First-principles data

compound, space group, case, functional, result
NiAs-type PtSn, P63/mmc, -, DFT (r2SCAN), DOS within ~0.4 eV of EF 0.352 states/eV per atom
RaPtBiO₆, "P312, trigonal", -, DFT (r2SCAN), lattice parameter a 5.456 angstrom; unit-cell edge length c 5.954 angstrom
La₃Ru₂, "R3̄c, rhombohedral", "neutral La vacancy (V_{La}), calculated in a cell of 30 atoms", r²SCAN+SOC, DOS within ~0.4 eV of EF 0.666 states/eV per atom
Nb₃GaN, "Cmcm, orthorhombic", -, r²SCAN-L, volume 14.6 Å³ per atom